Simulation summary

Calculations on A15 Mo3Ge with TPSS yield a density of states within about 0.4 eV of the Fermi level of 0.502 states/eV per atom.
With DFT (r2SCAN), we obtain for neutral Ni on the Ge site in Ni3Ge (space group P6_3/mmc) (supercell of 24 atoms) (remark: doubtful) a net spin moment of the cell of 3.139 μB.